HSE run on TiF, two-dimensional (2D) nanosheet finished: electronic DOS in a window of about ±0.4 eV centered on the Fermi energy = 0.267 states/eV per atom
vdW-DF-cx run on orthorhombic SrCoO2Br (space group Cmcm) finished: electronic DOS in a window of about ±0.4 eV centered on the Fermi energy = 0.534 states/eV per atom, near-E_F spin polarization = -96.23 %, largest on-site spin moment = 1.631 μB
r²SCAN run on monoclinic Sc4InBiO (space group P2_1/m), V_{Sc}⁰ defect (site 2 of 3), 28 atoms per supercell finished: electronic DOS in a window of about ±0.4 eV centered on the Fermi energy = 0.708 states/eV per atom
GGA-PBEsol run on orthorhombic Pd8Zn2As (space group Immm), V_{Zn}⁰ defect, 33 atoms per supercell finished: electronic DOS in a window of about ±0.4 eV centered on the Fermi energy = 0.608 states/eV per atom
GGA-PBEsol run on MgTi4InC2 (space group P-6m2), Pb substituting for Mg, 1 in 4 finished: electronic DOS in a window of about ±0.4 eV centered on the Fermi energy = 0.546 states/eV per atom
HSE run on monoclinic CoPt3Ni4 (space group Cm), Pb_{Pt} defect (site 3 of 3), 1/12 substitution finished: electronic DOS in a window of about ±0.4 eV centered on the Fermi energy = 0.296 states/eV per atom, near-E_F spin polarization = -25.21 %, net magnetic moment of the simulation cell (spin only) = 27.14 μB, largest on-site spin moment = 2.277 μB
optB88-vdW run on tetragonal Hf3Te2 (space group I4/mmm) finished: electronic DOS in a window of about ±0.4 eV centered on the Fermi energy = 0.665 states/eV per atom
HSE12s run on Ca5GaGe2 (space group I4/mcm), Sb substituting for Ge, 1 in 8 finished: electronic DOS in a window of about ±0.4 eV centered on the Fermi energy = 0.478 states/eV per atom
HSE run on tetragonal La2RuAgC (space group P4/mmm) finished: electronic DOS in a window of about ±0.4 eV centered on the Fermi energy = 0.403 states/eV per atom
HSE run on A15 Mo3Si (space group Pm-3n), Cd_{Si} defect, doped with 25% cadmium finished: electronic DOS in a window of about ±0.4 eV centered on the Fermi energy = 0.390 states/eV per atom
PBEsol+SOC run on Ru2Al3 (space group I4/mmm) finished: electronic DOS in a window of about ±0.4 eV centered on the Fermi energy = 0.346 states/eV per atom
GGA-PBEsol run on monoclinic Au4In (space group C2/m), N_{i}⁰ defect, 30 atoms per supercell finished: electronic DOS in a window of about ±0.4 eV centered on the Fermi energy = 0.297 states/eV per atom